Task: estimate the linear response in PBEsol result for WC-type NbN in P-6m2.
Answer: λ<sub>ep</sub> 0.10
When NbN (phase not stated) is measured, the electron–phonon coupling constant is 0.95 (femtosecond pump-probe reflectivity).

Task: estimate the r²SCAN+rVV10 result for LiInP<sub>2</sub>Se<sub>6</sub> in P-31c.
Answer: cell volume per atom 24.0 Å³/atom